Simulation summary

According to r2SCAN, a Zn atom (bonded to 5 O; to 4 O without the defect; 3.47 Å from the defect) at an O vacancy holding one H (charge -1; as H on metal; the missing O was bonded to 2 In and 2 Zn; nearest metals Zn at 1.9 Å, In at 2.0 Å, In at 2.5 Å, Zn at 2.8 Å and In at 3.5 Å) in a-InGaZnO4 model prepared by cooling at 270 K/ps (remark: not checked against measurements; a learned potential made the glass; metals trap two of the electrons, and in HSE06 such forms are almost never as stable as charge +1; includes a lasting rearrangement of the glass; without the cell's charged background, about 0.2 eV higher per unit of positive charge; with the core hole its sign may differ) has an initial-state Zn 1s binding-energy shift (relative to its element's mean in the defect-free film) of -0.14 eV and an initial-state Zn 1s binding-energy shift (relative to the same atom without the defect) of -0.43 eV.